Calculated properties

At the PBEsol on r2SCAN geometries level, the model's 7 Ti atoms bonded to three N, one Hf and one O in the electrode in a stack of TiN(111)/m-HfO2(001)/TiN(111) stack (remark: atoms' shifts narrowly missed their lab check; one small model of the interface) shows an average Ti 2p core-level shift in the initial-state approximation, relative to the mean binding energy inside the electrode of -0.64 eV, a min. initial-state Ti 2p BE shift vs. the mean BE inside the electrode of -0.78 eV and a maximum initial-state Ti 2p core-level shift relative to the mean line inside the electrode of -0.53 eV.